First-principles data

Within B2GP-PLYP-D3(BJ)//ωB97X-D3(BJ), gaseous SnCl2(OH) (name: dichloro(hydroxo)tin) (remark: not checked against measurements) is found to have a vertical ionization potential of 9.42 eV, an adiabatic ionisation energy of 8.48 eV, a vertical electron affinity of 3.00 eV, an EA (adiabatic) of 3.85 eV and a vertical electron detachment energy of the anion of 4.46 eV.

Within r2SCAN + Kubo-Greenwood on PBEsol geometries, O atoms dispersed at random in the lattice interstices of TiSi₂ (space group Fddd, #70) (defect-to-lattice-site ratio 11.9:100, frozen ions, orientationally averaged) (remark: not checked against measurements; the interstitials may not be on their most stable site; another site could change it twofold or more; not fully relaxed) is found to have a ρ_0 of 218 micro-ohm cm and a specific residual resistivity of the defects ρ_0/c of 18 μΩ cm per % of sites.

Within one-shot HSE06 on r2SCAN+rVV10 orbitals and geometries, a freestanding (110)-oriented tetragonal Hf₀.₅Zr₀.₅O₂ (P42/nmc) thin film with a thickness of 6 cation layers (clean slab, Hf and Zr on alternating planes, indexed to a 3.6 × 3.6 × 5.2 Å bulk cell) (remark: this method missed its lab check; it may have no barrier to the lower form; only metastable; the k-mesh can miss a band edge) is found to have an ionization energy from the bulk VBM averaged over both surfaces of 8.88 eV.

Within a collision-limit estimate on ωB97M-V//PBE0-D3(BJ) with Lindemann falloff, the gas-phase reaction Ir(acac)(cod) → Ir(cyclo[CH2CH2CHCHCH2CHCHCH])(acac) + H (acac: acetylacetonate, cod: 1,5-cyclooctadiene) (remark: not checked against measurements) is found to have a log10 of the upper-bound rate coefficient in s⁻¹ (300 °C, 100 Pa N₂ buffer gas) of -17.2.

Within rev-vdW-DF2, an adsorbed layer of N,N'-dimethylacetamidinate (Me-amd) ligands on ruthenium (10-11) (0.93 nm² cell, Me-amd: N,N'-dimethylacetamidinate) is found to have a work function of the adsorbate-covered surface at 1.1 per nm² of 3.90 eV, an average net Bader charge on each adsorbate at 1.1 nm^-2 of -0.61 e, a work function of the adsorbate-covered surface at 2.2 per nm² of 3.23 eV, an average net Bader charge on each adsorbate at 2.2 nm^-2 of -0.70 e, a work function of the adsorbate-covered surface at 3.2 per nm² of 2.78 eV and an average net Bader charge on each adsorbate at 3.2 nm^-2 of -0.55 e.

polar o-ZrO₂ with 3.12% of the cations replaced by Ca and 1.56% of the O sites left vacant as compensation ((111) thin film, -2% epitaxial strain, one Zr₃₁CaO₆₃ SQS supercell, lowest unconstrained path found for ferroelectric switching of 32 f.u.) was studied in PBEsol (remark: not checked against measurements), where its ferroelectric switching energy barrier equals 22.8 meV per formula unit.

A native Si interstitial (Siᵢ) in Pd₂Si (space group P-62m, #189) was studied in RPBE (remark: not checked against measurements; the crystal distorts easily, so it may depend on the cell), where its defect formation energy (effective), E_f^eff, for the on-stoichiometry crystal at 300 °C equals 0.47 eV.

Within LAK on r2SCAN geometries, an In atom (bonded to 5 O; 3.68 Å from the defect) at an O vacancy (charge +2; the missing O was bonded to 3 In; nearest metals In at 2.2 Å, In at 2.3 Å, In at 2.3 Å, In at 3.6 Å and In at 3.6 Å) in a-In-Ga-O (cation ratio In:Ga = 3:1) (remark: such values missed their lab check, which had only other elements; a learned potential made the glass) is found to have a ¹¹⁵In NMR quadrupolar coupling parameter C_Q of -241 MHz.

gaseous SiH3(OCH2CF3)⁺ (doublet, in loosely held pieces, cation of: (2,2,2-trifluoroethoxy)silane) was studied in ωB97X-D3(BJ), where its Si Hirshfeld charge equals 0.53 e and its Hirshfeld atomic spin population of silicon equals 0.04.

The reaction N-SiH2(NEt2)* + N → N-SiH2(NEtCHMe)* + NH (hydrogen abstraction by a radical; following N-H* + SiH2(NEt2)2 → N-SiH2(NEt2)* + HNEt2; the grafted Si is bonded to one NH of the surface) on β-Si3N4(0001) with 6.0 NH2 and 6.0 NH per nm² (1.50 nm² cell) was studied in HSE06-D3(BJ)//r2SCAN+rVV10 (remark: not checked against measurements), where its ΔE_rxn (separated reactants → separated products) equals 0.34 eV, its reaction energy from isolated reactants to adsorbed products (before desorption) equals 0.16 eV and its volatile by-product desorption energy equals 0.19 eV.

Within RPBE on rescaled rev-vdW-DF2 geometries, outward diffusion of H at the Al/Rh-terminated RhAl(110) surface (1.3 H atoms/nm², from its most stable site 2.15 to 4.3 Å deep to that up to 2.15 Å deep) (remark: not checked against measurements) is found to have an energy barrier for the entire pathway, neglecting zero-point vibrational energy of 0.23 eV.

Within scalar-relativistic CCSD(T), a free pair of neutral helium and titanium atoms (lowest electronic state found, unrestricted calculation) (remark: unlike r2SCAN's) is found to have a twice the total spin projection (2S_z) at 2.4 Å of 2.

The reaction [C8H17S]* + MoCl5 → Cl* + [C8H17S]MoCl4* at a full inhibitor layer of 1-octanethiol (bound by OctSH → C8H17S* + ½ H2; 5.9 per nm²), less one molecule per cell, on bare Mo(110) surface (slab cell with a surface area of 1.54 nm²) was studied in r2SCAN+rVV10 (remark: the reference layer relaxed to a lower form), where its reacting Mo-S distance at the transition state (shorter of two) equals 2.47 Å, its larger reactive Mo-S separation at the transition state equals 3.59 Å, its reacting Mo-Cl distance at the transition state (shorter of two) equals 2.91 Å and its larger reactive Mo-Cl separation at the transition state equals 3.04 Å.

Within r2SCAN-D4//PBE0-D3(BJ), the gas-phase reaction PMe3 + NH3 → PMe2(NH2) + CH4 (remark: not checked against measurements; the barrier from the reactants' complex may be much higher) is found to have a ΔH^‡ at 298 K for one step, referenced to isolated reactants of 271.5 kJ mol⁻¹.

Within PBEsol, wurtzite AlN doped with 16.7% Gd on the cation sites ((0001) film, ε_xx = ε_yy = +3%, single SQS cell (Al₄₀Gd₈N₄₈)) (remark: the same calculation in r2SCAN+rVV10 missed its lab check) is found to have an ε∞ (E ⊥ c) of 5.34 and a high-frequency dielectric constant parallel to the c axis of 5.49.

Within LAK on r2SCAN geometries, an O atom (bonded to 3 Ga; 3.05 Å from the defect) (the lower in coupling of 2 such) at an O vacancy holding one H (charge +1; as H on metal; the missing O was bonded to 2 Ga and 2 Zn; nearest metals Ga at 1.9 Å, Zn at 2.0 Å, Zn at 2.3 Å, Ga at 2.4 Å and Ga at 3.2 Å) in a-Ga-Zn-O (cation ratio Ga:Zn = 5:1) (remark: such values missed their lab check; a learned potential made the glass; the sign means little, as η is near 1) is found to have a ¹⁷O C_Q of -5.12 MHz.

The etch step NF3(g) → F (on 1 Ge) + NF2 (on 1 Ge) (NF3 breaking its N-F bond) on bare Ge(100), with buckled dimers (p(2×2)) (1.28 nm² cell) was studied in r2SCAN+rVV10, where its ZPE correction to the activation energy from the adsorbed state equals -0.04 eV, its ZPE(TS) − ZPE(separated reactants) equals -0.02 eV, its ΔZPE of adsorption before reaction equals 0.02 eV and its zero-point vibrational energy correction to the reaction energy, separated reactants to product equals -0.01 eV.

A Si dopant on a N site (Si_N) in GaN (μ_tot(q = +5) = 0 μB, μ_tot(q = +4) = 1 μB) was studied in DD-r2SCAN (remark: it has rearranged away from the named sites; one charge is never the lowest (negative U); the same atoms are lower as another defect; an unsure charge correction; the carrier changes its orbital on the way; such barriers missed their lab check, and real ones can be far lower), where its activation barrier for capture of an electron at charge +5, Marcus model equals 0.91 eV, its classical hole trapping barrier from configuration-coordinate potential energy curves, defect charge +4 before capture equals 0.02 eV and its E_b (Marcus), hole capture, q = +4 equals 0.00 eV.

Within PBEsol on r2SCAN geometries, Co on a lattice site (Co_Ta) in Ta (space group Im-3m, #229) (remark: not checked against measurements) is found to have a solution energy of Co relative to bulk Co of 0.04 eV.

Within r2SCAN, clean, flat fcc Ir(110) surface (lateral cell area of 125 Å²) (remark: not checked against measurements) is found to have a k∥-conserving fraction of electron reflection of 1 and a R_inter (fraction of electrons reflected into another band) of 0.24.

the gas-phase reaction GeH3(vinyl) → GeH3 + vinyl was studied in a collision-limit estimate on ωB97M(2)//PBE0-D3(BJ) (remark: not checked against measurements), where its log10 of an upper bound on the high-pressure rate constant in s⁻¹ at 200 °C equals -21.6, its log10 of an upper bound on the high-pressure rate constant in s⁻¹ at 300 °C equals -14.6 and its log10 of an upper bound on the high-pressure rate constant in s⁻¹ at 400 °C equals -9.7.

The band of the O-H stretch of OH bonded to Hf and Si (one mode per cell) at the reacting site before the step O-H* + (O)2HfCl2* → (O)3HfCl* + HCl (earlier: HfCl4 binds at O-H and loses Cl as HCl, then the grafted group loses Cl as HCl to another O-H) on amorphous SiO2 with 4.1 OH per nm² (1.5 nm² cell) was studied in rev-vdW-DF2 (remark: not checked against measurements; one small patch, and a learned potential made the glass), where its infrared intensity I_⊥ (per cell, field perpendicular to the surface plane) equals 62 km/mol.

The reaction RuO4 → RuO3* + O* at a full inhibitor layer of benzenethiol (bound by PhSH → C6H5S* + ½ H2; 2.8 per nm²), less one molecule per cell, on clean TiN(100) (slab cell with a surface area of 1.78 nm²) was studied in r2SCAN+rVV10 (remark: not checked against measurements; from a constrained structure, not a true saddle; the inhibitors move aside, over an unknown barrier), where its ΔE‡ relative to the separated reactants equals -7.49 eV and its change in transition-state energy due to the inhibitor (inhibited − uninhibited, most favorable site on each) equals -0.50 eV.

Sn on Ga's site next to interstitial F in InGaZnO4 (space group P2/m) (Ga and Zn ordered in rows, charge +1, spin 1/2, about Cs symmetry, nucleus: Ga with 5 O at 1.90 to 2.01 Å, 2.01 Å from the atom with the most spin) was studied in DD-PBE0 on HSE06 geometries (remark: the isotropic part lacks core polarization), where its isotropic hf interaction constant a of ⁶⁹Ga equals -119 MHz and its ⁶⁹Ga anisotropic hyperfine parameter b (A∥ = a + 2b) equals -2.87 MHz.

Within rev-vdW-DF2, Ni in place of one W atom 3.1 Å below the W(100) surface (remark: this method missed its lab check on pure metals) is found to have an E_sub (Ni replacing W, vs. solid W and FM solid Ni) of 1.25 eV and an energy change on moving the impurity to this site from an equivalent site 4.6 Å below the surface of 0.10 eV.

A Ga atom (bonded to 4 O; 3.37 Å from the defect) at an O vacancy holding one H (charge -1; as H on metal; the missing O was bonded to 2 In and 2 Zn; nearest metals Zn at 2.0 Å, In at 2.3 Å, In at 2.4 Å, Ga at 2.5 Å and Zn at 2.6 Å) in amorphous mixed oxide of indium, gallium and zinc in the atomic proportions 3:1:1 was studied in LAK on r2SCAN geometries (remark: such values missed their lab check; a learned potential made the glass; it may ionize in a larger cell; metals trap two of the electrons, and in HSE06 such forms are almost never as stable as charge +1; the sign means little, as η is near 1), where its ⁷¹Ga NMR quadrupolar coupling parameter C_Q equals 18.3 MHz.

Within LAK on r2SCAN geometries, a Zn atom (neighbours O at 1.96, 1.97 and 2.14 Å; H at 1.63 Å; nearest metal Zn at 2.90 Å; 1.63 Å from the defect) at interstitial H (charge -1; as H on metal; nearest metals Zn at 1.6 Å, Zn at 1.8 Å, In at 2.6 Å, In at 2.8 Å and Zn at 3.2 Å) in a-In-Zn-O (cation ratio In:Zn = 1:1) (remark: such values missed their lab check; a learned potential made the glass; usually not the lowest form at this charge; includes a lasting rearrangement of the glass) is found to have a C_Q (e²qQ/h) of ⁶⁷Zn of 23.1 MHz and an asymmetry parameter of the nuclear quadrupole interaction of 0.29.

SiH2(NHtBu)2 adsorbed on amorphous HfO2 with 6.7 OH per nm² (undissociated, 0.42 molecules/nm²) was studied in RPBE-D3//r2SCAN+rVV10 (remark: not checked against measurements; one small patch, and a learned potential made the glass), where its adsorption energy, negative when adsorption is favourable equals -1.24 eV.

the gas-phase reaction Cr(C6H6)(CO)3 → Cr(CO)3 + C6H6 was studied in ωB97M-V//PBE0-D3(BJ) in PySCF (remark: not checked against measurements; unsure, as CCSD(T) disagrees; a ground state's spin is unsure), where its BDE at 298 K equals 255.9 kJ mol⁻¹.

Within r2SCAN+rVV10//rev-vdW-DF2, the reaction of adsorbed WCl₂ with adsorbed H to form adsorbed WCl and adsorbed HCl on the Si-terminated (112) surface of WSi₂ in the tetragonal structure (remark: this method puts whole depositions too far uphill) is found to have a Δ_rE for separately adsorbed species of 1.66 eV.

cluster of 4 Ir atoms on freestanding single-layer MoS₂ with one S vacancy per 16 top-layer S sites (minimum-energy surface-parallel geometry) was studied in r2SCAN+rVV10, where its min. d(Ir–Ir), intracluster equals 2.48 Å, its d_min to surface S equals 2.18 Å, its sum of the Bader charges of the cluster atoms equals 0.03 e, its Σm_Hirshfeld over the cluster atoms (spin only) equals 1.1 μB and its cluster–substrate binding energy excluding the relaxation of the detached cluster (positive = bound) equals 8.78 eV.

Within PBEsol on r2SCAN geometries, P on Pt's site at the intrinsic stacking fault on (111) in Pt (space group Fm-3m) (remark: not checked against measurements; a lower structure may be missing; may be too low, as whole planes slid) is found to have an E_seg at the site nearest the fault plane, negative for binding of -0.604 eV.